At the HSE06-D3(BJ)//r²SCAN+rVV10 level, the reaction O-AlMe2* + Me2NNH2 → O-AlMe(NHNMe2)* + CH4 (co-reactant's ligand exchange; following O-H* + AlMe3 → O-AlMe2* + CH4; the grafted Al is bonded to one O and one OH of the surface) on α-cristobalite SiO2(101) with a single-silanol density of 4.9 nm⁻² (1.63 nm² cell) (remark: r2SCAN+rVV10 missed its lab check on barriers) shows a transition-state energy above the adsorbed reactants of 0.85 eV, an E_TS relative to the separated reactants of -0.36 eV and an activation barrier for the reverse reaction, starting from the adsorbed products of 0.60 eV.

At the r²SCAN on HSE06 geometries level, Co replacing Zr (Co_Zr) in monoclinic ZrO2 in P21/c, No. 14 (charge +2, spin 5/2, about C1 symmetry, nucleus: Zr with 7 O at 2.02 to 2.28 Å, 3.93 Å from the atom with the most spin) (remark: not checked against measurements; a lower, rearranged state exists; the ground state is unsure) shows an e²qQ/h (⁹¹Zr) of -43.6 MHz.

According to r²SCAN+rVV10, a supported Mo_6 cluster on bare m-WO3(001) (lowest heaped or upright form) (remark: an atom lies within the surface) has a closest Mo···Mo contact within the cluster of 2.33 Å, a shortest distance to a surface O atom of 2.04 Å, a sum of the Bader charges of the cluster atoms of 3.78 e, a m_s of the cluster (Hirshfeld, net) of 0.0 μ_B and an E_adh, frozen free-cluster reference (positive = bound) of 12.35 eV.

At the rev-vdW-DF2 level, adsorbed cyclic CCHCHCHCHCH on the RuAl(110) surface exposing both Al and Ru shows a q_Bader(ads) of -1.15 e, a work function change upon adsorption at one adsorbate per 1.01 nm² of -0.52 eV and a highest harmonic vibrational frequency of the adsorbate of 3054 cm-1.